Formula	System	Functional	Remark	Energy relative to the separated atoms at R = 0.7 Å [eV]	Energy relative to the separated atoms at R = 0.8 Å [eV]	Energy relative to the separated atoms at R = 0.9 Å [eV]
an isolated pair of neutral Cr and Ir atoms	lowest electronic state found, relative to the separate atoms	scalar-relativistic r²SCAN	not checked against measurements	701.3	395.3	229.3